formula  symmetry  functional  result
BiZn4Ag8  I4/mmm  r2SCAN  11 component of the elastic stiffness tensor in Voigt notation 142 GPa; 12 component of the elastic stiffness tensor in Voigt notation 67.7 GPa; 13 component of the elastic stiffness tensor in Voigt notation 75.3 GPa; 33 component of the elastic stiffness tensor in Voigt notation 133 GPa; 44 component of the elastic stiffness tensor in Voigt notation 23.0 GPa; 66 component of the elastic stiffness tensor in Voigt notation 25.7 GPa
IrSr3Ba  P21  r2SCAN+rVV10  44 component of the elastic stiffness tensor in Voigt notation 7.3 GPa; 55 component of the elastic stiffness tensor in Voigt notation 11.3 GPa; 66 component of the elastic stiffness tensor in Voigt notation 10.5 GPa; 15 component of the elastic stiffness tensor in Voigt notation 0.0 GPa; 25 component of the elastic stiffness tensor in Voigt notation 0.4 GPa; 35 component of the elastic stiffness tensor in Voigt notation 0.3 GPa
C12H8Ag2N4  C2/c  r2SCAN+rVV10  46 component of the elastic stiffness tensor in Voigt notation -1.6 GPa
Ti3VZn4  Pmmm  r2SCAN  44 component of the elastic stiffness tensor in Voigt notation 75.1 GPa; 55 component of the elastic stiffness tensor in Voigt notation 113 GPa; 66 component of the elastic stiffness tensor in Voigt notation 111 GPa
Cr2Ba3O7  P-1  r2SCAN+U  11 component of the elastic stiffness tensor in Voigt notation 162 GPa; 12 component of the elastic stiffness tensor in Voigt notation 63.2 GPa; 13 component of the elastic stiffness tensor in Voigt notation 65.5 GPa; 22 component of the elastic stiffness tensor in Voigt notation 131 GPa; 23 component of the elastic stiffness tensor in Voigt notation 72.7 GPa; 33 component of the elastic stiffness tensor in Voigt notation 194 GPa
Ag2AsS3  Imm2  r2SCAN  44 component of the elastic stiffness tensor in Voigt notation 19.4 GPa; 55 component of the elastic stiffness tensor in Voigt notation 13.2 GPa; 66 component of the elastic stiffness tensor in Voigt notation 5.8 GPa
PdSr2Ba4  C2/m  r2SCAN  11 component of the elastic stiffness tensor in Voigt notation 22.7 GPa; 12 component of the elastic stiffness tensor in Voigt notation 2.8 GPa; 13 component of the elastic stiffness tensor in Voigt notation 6.8 GPa; 22 component of the elastic stiffness tensor in Voigt notation 21.6 GPa; 23 component of the elastic stiffness tensor in Voigt notation 8.1 GPa; 33 component of the elastic stiffness tensor in Voigt notation 15.9 GPa
C2H5N3NaO4PS  P-1  r2SCAN+rVV10  24 component of the elastic stiffness tensor in Voigt notation 2.7 GPa; 25 component of the elastic stiffness tensor in Voigt notation 2.1 GPa; 26 component of the elastic stiffness tensor in Voigt notation -7.3 GPa; 34 component of the elastic stiffness tensor in Voigt notation 7.7 GPa; 35 component of the elastic stiffness tensor in Voigt notation 3.9 GPa; 36 component of the elastic stiffness tensor in Voigt notation 1.7 GPa